First-principles data

Compound & Theory & Shortest C–Si bond length between adsorbate and surface [Å] & Shortest N–Si bond length between adsorbate and surface [Å] & d_C–C of the adsorbed species [Å] & C–N bond length in the adsorbate [Å] \\
\hline
CH3CHNCH3 adsorbed on Co/Si-terminated CoSi2(110) & rev-vdW-DF2 & 1.95 & 1.74 & 1.53 & 1.46 \\